compound & case & theory & remark & result \\
\hline
Ga on As's site near the interface of HfO2 on GaAs(110) & 7.3 Å into the GaAs from interface 1, the upper (110) face of GaAs against HfO2, at a site bonded to 4 Ga & HISS & one site in one model; the same calculation in HSE06 missed its lab check & E(+1/0) − E$_{V}$, with E$_{V}$ of GaAs 0.11 eV; E(0/-1) − E$_{V}$, with E$_{V}$ of GaAs 0.46 eV; E(-1/-2) − E$_{V}$, with E$_{V}$ of GaAs 0.83 eV \\
an As vacancy near the interface of Al2O3 on Ga-terminated GaAs(001) & 1.7 Å into the GaAs from interface 1, the upper cation-terminated (001) face of GaAs against Al2O3 & HISS & one site in one model; a metastable level in HSE06; includes a wider rearrangement of the stack; the same calculation in HSE06 missed its lab check & E(+3/+2) − E$_{V}$, with E$_{V}$ of GaAs 0.50 eV; E(+1/0) − E$_{V}$, with E$_{V}$ of GaAs 1.14 eV; E(0/-1) − E$_{V}$, with E$_{V}$ of GaAs 1.24 eV \\